Simulation summary

aqueous oxidation of the Si-H bond of Si(SiH3)(CH3)(OH)-H (a cluster model of silicon with carbon) by HO2⁻, microsolvated by 3 additional H2O, c(etchant) = 1 mol/L, oxidation in multiple steps
functional: ωB97M-V/C-PCM//B3LYP-D4
remark: this method missed its lab check
ΔG of the reactant complex vs. separated reactants (25 °C): -10.2 kJ mol⁻¹
relative Gibbs energy of the intermediate adduct (25 °C, separated reactants taken as zero): 7.8 kJ mol⁻¹
Gibbs free energy of TS2 (H–O formation, Si–H and O–O cleavage, H transfer) relative to the separated reactants at 25 °C: 50.8 kJ mol⁻¹
Gibbs free energy of the product complex relative to the separated reactants at 25 °C: -442.6 kJ mol⁻¹

aqueous Si-Si bond oxidation reaction SiF3-Si(SiH3)3 + H2O2 (cluster model of silicon), microsolvated by 3 additional H2O, c(etchant) = 1 mol/L, oxidation in multiple steps
functional: ωB97M-V/C-PCM//B3LYP-D4
remark: this method missed its lab check
ΔG of the reactant complex vs. separated reactants (25 °C): 31.2 kJ mol⁻¹
Gibbs free energy of the first transition state (Si-O bond formation and H transfer) relative to the separated reactants at 25 °C: 43.3 kJ mol⁻¹
relative Gibbs energy of the intermediate adduct (25 °C, separated reactants taken as zero): 41.4 kJ mol⁻¹
Gibbs energy at 25 °C of the second activated complex (formation of Si–O, scission of Si–Si and O–O, transfer of hydrogen) taking the separated reactants as zero: 68.1 kJ mol⁻¹
Gibbs free energy of the product complex relative to the separated reactants at 25 °C: -477.8 kJ mol⁻¹

aqueous-phase Si–C bond cleavage by H2O in a Si(OSiH3)3-CH3 cluster model of low-k organosilicate glass, neat H₂O, associative path, 3 added explicit H₂O
functional: ωB97M-V/C-PCM//B3LYP-D4
remark: this method missed its lab check
ΔG of the reactant complex vs. separated reactants (25 °C): 31.0 kJ mol⁻¹
free energy of TS1 with respect to the isolated reactants at 25 °C (Si–O formation with 2 H transfers): 125.4 kJ mol⁻¹
Gibbs free energy of TS2 (Si–C bond cleavage with H transfer) relative to the separated reactants at 25 °C: 213.2 kJ mol⁻¹
Gibbs free energy of the product complex relative to the separated reactants at 25 °C: -64.4 kJ mol⁻¹

Si–C bond cleavage in the SiC or SiCO cluster model Si(CH2SiH3)2(OH)-CH2SiH3 by F⁻ in aqueous solution, 1 M etchant, 3 more waters treated explicitly, associative channel
functional: PBE0-D3(BJ)/SMD//B3LYP-D4
remark: this method missed its lab check
ΔG of the reactant complex vs. separated reactants (25 °C): 19.7 kJ mol⁻¹
relative Gibbs energy of the intermediate adduct (25 °C, separated reactants taken as zero): 71.8 kJ mol⁻¹
Gibbs free energy of TS2 (Si–C bond cleavage with H transfer) relative to the separated reactants at 25 °C: 150.2 kJ mol⁻¹
Gibbs free energy of the product complex relative to the separated reactants at 25 °C: -35.2 kJ mol⁻¹

Si(NHSiH3)(NH2)2-NHSiH3 + H3PO4 reaction in water (Si–N bond breaking, silicon nitride cluster model), 1 M etchant, 3 more waters treated explicitly, associative channel
functional: ωB97M-V/SMD//B3LYP-D4
remark: this method missed its lab check
ΔG of the reactant complex vs. separated reactants (25 °C): -4.9 kJ mol⁻¹
Gibbs free energy of the first transition state (Si-O bond formation) relative to the separated reactants at 25 °C: 11.7 kJ mol⁻¹
relative free energy ΔG of the adduct IM1 at 25 °C (separated reactants taken as zero): -28.5 kJ mol⁻¹
TS2 free energy vs. free reactants (2 H transfers, 25 °C): -2.4 kJ mol⁻¹
ΔG(separated reactants → adduct Int2) at 25 °C: -33.3 kJ mol⁻¹
relative Gibbs energy of TS3 (Si-N scission, 25 °C, separated reactants = 0): -20.2 kJ mol⁻¹

aqueous cleavage of the B-O bond of B(OH)2-OSi(OH)3 (a cluster model of borosilicate glass) by NH2OH (by its O), 1 M etchant, 3 more waters treated explicitly, associative channel
functional: LC-ωPBE-D3(BJ)/SMD//B3LYP-D4
remark: this method missed its lab check
ΔG of the reactant complex vs. separated reactants (25 °C): 16.2 kJ mol⁻¹
Gibbs free energy of the first transition state (B-O bond formation) relative to the separated reactants at 25 °C: 39.8 kJ mol⁻¹
relative free energy ΔG of the adduct IM1 at 25 °C (separated reactants taken as zero): 0.1 kJ mol⁻¹
ΔG‡(TS2, H transfer) measured from the separated reactants at 25 °C: 46.2 kJ mol⁻¹
ΔG(separated reactants → adduct Int2) at 25 °C: 47.3 kJ mol⁻¹
relative Gibbs energy of TS3 (B-O scission, 25 °C, separated reactants = 0): 52.3 kJ mol⁻¹

H2SO4-assisted hydrolysis of the Si–O bond in Si(CH3)3-OSiH3 (a low-k organosilicate cluster model) in aqueous solution, 3 additional explicit water molecules, 1 M preassociated etchant, associative pathway
functional: ωB97M-V/SMD//B3LYP-D4
remark: this method missed its lab check
ΔG of the reactant complex vs. separated reactants (25 °C): 25.5 kJ mol⁻¹
Gibbs free energy of the first transition state (Si-O bond formation and H transfer) relative to the separated reactants at 25 °C: 87.3 kJ mol⁻¹
relative Gibbs energy of the intermediate adduct (25 °C, separated reactants taken as zero): 81.5 kJ mol⁻¹
ΔG(separated reactants → TS2) for Si–O bond cleavage with transfer of hydrogen at 25 °C: 82.3 kJ mol⁻¹
Gibbs free energy of the product complex relative to the separated reactants at 25 °C: 36.2 kJ mol⁻¹

the aqueous cleavage of the Si-C bond of Si(OH)2F-CH2SiH3 (a cluster model of SiC or SiCO) by OH⁻, 3 further explicit waters, etchant at 1 mol/L, associative path
functional: ωB97M-V/SMD//B3LYP-D4
remark: this method missed its lab check
ΔG of the reactant complex vs. separated reactants (25 °C): -20.8 kJ mol⁻¹
free energy of TS1 with respect to the isolated reactants at 25 °C (Si–O formation with 2 H transfers): 37.5 kJ mol⁻¹
relative Gibbs energy of the intermediate adduct (25 °C, separated reactants taken as zero): -0.8 kJ mol⁻¹
Gibbs free energy of TS2 (Si–C bond cleavage with H transfer) relative to the separated reactants at 25 °C: 94.3 kJ mol⁻¹
Gibbs free energy of the product complex relative to the separated reactants at 25 °C: -97.6 kJ mol⁻¹

attack of F⁻(aq) that cleaves the Ga–O linkage in Ga(OH)2(H2O)–OSi(OH)3 (a molecular model of gallium silicate), 3 additional explicit water molecules, 1 M etchant, pathway in which the metal first binds the incoming group
functional: ωB97M-V/C-PCM//B3LYP-D4
remark: this method missed its lab check; includes the metal's uptake of water; the metal may hold too few waters; forms with a further bridge, which can be much lower, were left out
ΔG of the reactant complex vs. separated reactants (25 °C): -21.5 kJ mol⁻¹
Gibbs free energy of the first transition state (Ga-F bond formation) relative to the separated reactants at 25 °C: 3.7 kJ mol⁻¹
ΔG for forming the first intermediate, with the bond unbroken and a new non-water ligand on the metal, from the separate reactants at 25 °C: -50.0 kJ mol⁻¹
TS2 free energy vs. free reactants (2 H transfers, 25 °C): 3.6 kJ mol⁻¹
second-intermediate free energy referenced to the free reactants (bond not yet broken, entering group other than water bonded to the metal, 25 °C): -27.3 kJ mol⁻¹
relative Gibbs energy of TS3 (Ga-O scission, 25 °C, separated reactants = 0): -22.8 kJ mol⁻¹

the aqueous cleavage of the Ge-H bond of Ge(GeH3)2(OH)-H (a cluster model of germanium) by OH⁻, 3 further explicit waters, etchant at 1 mol/L, associative path
functional: PBE0-D3(BJ)/SMD//B3LYP-D4
remark: this method missed its lab check
ΔG of the reactant complex vs. separated reactants (25 °C): 10.3 kJ mol⁻¹
Gibbs free energy of the first transition state (Ge-O bond formation and H transfer) relative to the separated reactants at 25 °C: 39.6 kJ mol⁻¹
relative free energy ΔG of the adduct IM1 at 25 °C (separated reactants taken as zero): 32.8 kJ mol⁻¹
ΔG of the second intermediate vs. separated reactants (bond broken, new group bound to the center, 25 °C): 88.7 kJ mol⁻¹
TS3 free energy referenced to the free reactants (H transfer, 25 °C): 87.0 kJ mol⁻¹
Gibbs free energy of the product complex relative to the separated reactants at 25 °C: -3.1 kJ mol⁻¹

aqueous cleavage of the Ge-Ge bond of GeH2(GeH3)-GeH3 (a cluster model of germanium) by water (helped by F⁻), direct mechanism with no adduct intermediate, 3 additional explicit waters, etchant concentration 1 mol/L
functional: ωB97M-V/SMD//B3LYP-D4
remark: this method missed its lab check
ΔG of the reactant complex vs. separated reactants (25 °C): 25.5 kJ mol⁻¹
Gibbs free energy of the intermediate (bond cleaved, new group on the central atom) relative to the separated reactants at 25 °C: 144.0 kJ mol⁻¹
TS2 free energy vs. free reactants (2 H transfers, 25 °C): 150.9 kJ mol⁻¹
Gibbs free energy of the product complex relative to the separated reactants at 25 °C: 47.7 kJ mol⁻¹

Si–Si bond rupture on H₂O attack in aqueous medium (silicon represented by the cluster Si(OH)F2–SiH3), neat H₂O, associative path, 3 added explicit H₂O
functional: DLPNO-CCSD(T)/CBS//B3LYP-D4 plus ωB97M-V/SMD solvation
remark: this method missed its lab check
ΔG of the reactant complex vs. separated reactants (25 °C): 16.9 kJ mol⁻¹
free energy of TS1 with respect to the isolated reactants at 25 °C (Si–O formation with 2 H transfers): 69.4 kJ mol⁻¹
relative Gibbs energy of the intermediate adduct (25 °C, separated reactants taken as zero): 44.9 kJ mol⁻¹
Gibbs free energy change from the separate reactants to transition state 2 (Si–Si bond rupture with 3 H transfers) at 25 °C: 107.8 kJ mol⁻¹
Gibbs free energy of the product complex relative to the separated reactants at 25 °C: -102.7 kJ mol⁻¹

the aqueous cleavage of the Si-H bond of Si(OH)2F-H by HF2⁻, 3 further explicit waters, etchant at 1 mol/L, associative path
functional: DLPNO-CCSD(T)/CBS//B3LYP-D4 plus ωB97M-V/SMD solvation
remark: this method missed its lab check
ΔG of the reactant complex vs. separated reactants (25 °C): 8.8 kJ mol⁻¹
Gibbs free energy of the first transition state (Si-F bond formation) relative to the separated reactants at 25 °C: 22.4 kJ mol⁻¹
relative Gibbs energy of the intermediate adduct (25 °C, separated reactants taken as zero): 4.6 kJ mol⁻¹
ΔG(TS2, Si–H cleavage + H transfer) vs. separated reactants at 25 °C: 59.2 kJ mol⁻¹
Gibbs free energy of the product complex relative to the separated reactants at 25 °C: -104.1 kJ mol⁻¹

aqueous oxidation of the Si-C bond of SiF3-CH3 (a cluster model of a low-k organosilicate) by peracetic acid, microsolvated by 3 additional H2O, c(etchant) = 1 mol/L, oxidation in multiple steps
functional: PBE0-D3(BJ)/SMD//B3LYP-D4
remark: this method missed its lab check
ΔG of the reactant complex vs. separated reactants (25 °C): 27.7 kJ mol⁻¹
Gibbs energy of the first transition state relative to the separated reactants (2 Si-O bonds form and H transfer, 25 °C): 82.6 kJ/mol
relative Gibbs energy of the intermediate adduct (25 °C, separated reactants taken as zero): 56.1 kJ mol⁻¹
Gibbs energy of the second transition state relative to the separated reactants (C-O forms, Si-C breaks and O-O breaks, 25 °C): 122.3 kJ/mol
Gibbs free energy of the product complex relative to the separated reactants at 25 °C: -304.1 kJ mol⁻¹

the aqueous cleavage of the Hf-O bond of HfF3-OSi(OH)3 (a cluster model of a silicate of Hf) by H2O2 (keeping its O-O bond), 3 further explicit waters, etchant at 1 mol/L, a path on which the metal first binds the new group
functional: ωB97M-V/SMD//B3LYP-D4
remark: this method missed its lab check; includes the metal's uptake of water; the metal may hold too few waters; forms with a further bridge, which can be much lower, were left out
ΔG of the reactant complex vs. separated reactants (25 °C): -80.5 kJ mol⁻¹
Gibbs free energy of the first transition state (Hf-O bond formation) relative to the separated reactants at 25 °C: -55.8 kJ mol⁻¹
ΔG for forming the first intermediate, with the bond unbroken and a new non-water ligand on the metal, from the separate reactants at 25 °C: -69.1 kJ mol⁻¹
TS2 free energy vs. free reactants (2 H transfers, 25 °C): -28.5 kJ mol⁻¹
second-intermediate free energy referenced to the free reactants (bond not yet broken, entering group other than water bonded to the metal, 25 °C): -63.0 kJ mol⁻¹
relative Gibbs energy of TS3 (Hf-O scission, 25 °C, separated reactants = 0): -20.2 kJ mol⁻¹

aqueous reaction Si(OH)3-NHSiH3 + HF + CH3COOH (Si–N cleavage, silicon nitride cluster model), 3 additional explicit water molecules, 1 M preassociated etchant, associative pathway
functional: PBE0-D3(BJ)/SMD//B3LYP-D4
remark: this method missed its lab check
ΔG of the reactant complex vs. separated reactants (25 °C): 19.4 kJ mol⁻¹
Gibbs free energy of the first transition state (Si-F bond formation) relative to the separated reactants at 25 °C: 36.8 kJ mol⁻¹
relative Gibbs energy of the intermediate adduct (25 °C, separated reactants taken as zero): -7.3 kJ mol⁻¹
Gibbs energy at 25 °C of the second transition state, where the silicon–nitrogen bond breaks, referenced to infinitely separated reactants: 5.0 kJ mol⁻¹
Gibbs free energy of the product complex relative to the separated reactants at 25 °C: -46.5 kJ mol⁻¹

Si(NH2)2(OH)-NHSiH3 + H3PO4 reaction in water (Si–N bond breaking, silicon nitride cluster model), 1 M etchant, 3 more waters treated explicitly, associative channel
functional: r2SCAN-D4/SMD//B3LYP-D4
remark: this method missed its lab check
ΔG of the reactant complex vs. separated reactants (25 °C): -22.6 kJ mol⁻¹
free energy of TS1 with respect to the isolated reactants at 25 °C (Si–O formation with 3 H transfers): -8.3 kJ mol⁻¹
relative free energy ΔG of the adduct IM1 at 25 °C (separated reactants taken as zero): -48.0 kJ mol⁻¹
ΔG‡(TS2, H transfer) measured from the separated reactants at 25 °C: -18.8 kJ mol⁻¹
ΔG(separated reactants → adduct Int2) at 25 °C: -48.3 kJ mol⁻¹
relative Gibbs energy of TS3 (Si-N scission, 25 °C, separated reactants = 0): -34.0 kJ mol⁻¹

the aqueous oxidation of the Ge-H bond of Ge(GeH3)3-H (a cluster model of germanium) by peracetic acid, 3 further explicit waters, etchant at 1 mol/L, one-step oxidation
functional: r2SCAN-D4/SMD//B3LYP-D4
remark: this method missed its lab check
ΔG of the reactant complex vs. separated reactants (25 °C): 21.8 kJ mol⁻¹
Gibbs free energy of the transition state (Ge–O and H–O formation, Ge–H and O–O cleavage) relative to the separated reactants at 25 °C: 58.3 kJ mol⁻¹
Gibbs free energy of the product complex relative to the separated reactants at 25 °C: -334.9 kJ mol⁻¹

the aqueous cleavage of the Si-O bond of Si(OSiH3)3-OH (a cluster model of SiO2) by NH2O⁻, 3 further explicit waters, etchant at 1 mol/L, associative path
functional: ωB97M-V/SMD//B3LYP-D4
remark: this method missed its lab check
ΔG of the reactant complex vs. separated reactants (25 °C): -24.1 kJ mol⁻¹
Gibbs free energy of the first transition state (Si-O bond formation) relative to the separated reactants at 25 °C: 25.9 kJ mol⁻¹
relative free energy ΔG of the adduct IM1 at 25 °C (separated reactants taken as zero): -9.0 kJ mol⁻¹
Gibbs energy at 25 °C of the second transition state, where the silicon–oxygen bond forms, referenced to infinitely separated reactants: 37.0 kJ mol⁻¹
ΔG(separated reactants → adduct Int2) at 25 °C: 16.1 kJ mol⁻¹
Gibbs free energy of TS3 (Si-O bond cleavage and H transfer) relative to the separated reactants at 25 °C: 28.8 kJ mol⁻¹

aqueous-phase oxidation of the Ge-H bond in the GeH(GeH3)2-H cluster model of Ge by the HO2⁻ anion, no further explicit waters, etchant at 1 mol/L, one-step oxidation
functional: ωB97M-V/SMD//B3LYP-D4
remark: this method missed its lab check; with so few waters the separated reactants lie too high, so the etchant seems too reactive
ΔG of the reactant complex vs. separated reactants (25 °C): 23.8 kJ mol⁻¹
Gibbs free energy of the product complex relative to the separated reactants at 25 °C: -338.5 kJ mol⁻¹

GeH(SiH3)F-H + HO2⁻ reaction (Ge-H oxidation in water, cluster model of SiGe), microsolvated by 3 additional H2O, c(etchant) = 1 mol/L, oxidation in multiple steps
functional: DLPNO-CCSD(T)/CBS//B3LYP-D4 plus ωB97M-V/SMD solvation
remark: this method missed its lab check
ΔG of the reactant complex vs. separated reactants (25 °C): 18.0 kJ mol⁻¹
relative Gibbs energy of the intermediate adduct (25 °C, separated reactants taken as zero): -10.8 kJ mol⁻¹
Gibbs free energy of TS2 (H–O formation, Ge–H and O–O cleavage, H transfer) relative to the separated reactants at 25 °C: 90.9 kJ mol⁻¹
Gibbs free energy of the product complex relative to the separated reactants at 25 °C: -389.1 kJ mol⁻¹

acid hydrolysis of the In–O bond in the In2O3 cluster model In(OH)F(H2O)-OIn(OH)2(H2O) by aqueous H3O⁺, microsolvated by 3 additional H2O, c(etchant) = 1 mol/L, bond hydrolysis
functional: ωB97M-V/SMD//B3LYP-D4
remark: this method missed its lab check; includes the metal's uptake of water; the metal may hold too few waters; forms with a further bridge, which can be much lower, were left out
ΔG of the reactant complex vs. separated reactants (25 °C): -80.2 kJ mol⁻¹
activation free energy ΔG‡ for breaking the In-O bond at 25 °C (referenced to infinitely separated reactants): -21.4 kJ mol⁻¹
Gibbs free energy of the product complex relative to the separated reactants at 25 °C: -40.0 kJ mol⁻¹

aqueous-phase silicon–nitrogen bond cleavage by HF with participation of H3O⁺ in hydrogen-rich nitride or polysilazane modeled as the SiH3–NHSiH3 cluster, 3 additional explicit water molecules, 1 M preassociated etchant, associative pathway
functional: LC-ωPBE-D3(BJ)/SMD//B3LYP-D4
remark: this method missed its lab check
ΔG of the reactant complex vs. separated reactants (25 °C): 17.8 kJ mol⁻¹
Gibbs free energy of the first transition state (Si-F bond formation and H transfer) relative to the separated reactants at 25 °C: 27.9 kJ mol⁻¹
relative Gibbs energy of the intermediate adduct (25 °C, separated reactants taken as zero): -26.6 kJ mol⁻¹
Gibbs energy at 25 °C of the second transition state, where the silicon–nitrogen bond breaks, referenced to infinitely separated reactants: -8.0 kJ mol⁻¹
Gibbs free energy of the product complex relative to the separated reactants at 25 °C: -46.3 kJ mol⁻¹

hydrolytic cleavage of Si–H by liquid water in the SiH2(GeH3)–H cluster representing SiGe, 3 additional explicit water molecules, pure water, direct pathway without an adduct
functional: ωB97M-V/C-PCM//B3LYP-D4
remark: this method missed its lab check
ΔG of the reactant complex vs. separated reactants (25 °C): 32.6 kJ mol⁻¹
free energy barrier measured from the isolated reactants at 25 °C for forming Si–O and breaking Si–H with 4 H transfers: 138.1 kJ mol⁻¹
Gibbs free energy of the product complex relative to the separated reactants at 25 °C: -32.5 kJ mol⁻¹